With r2SCAN, we obtain for SrSn5 (P6/mmm) (on the lattice of SrIn5) (remark: without LO-TO splitting) a maximum zone-center phonon frequency (no LO-TO splitting) of 147 cm⁻¹.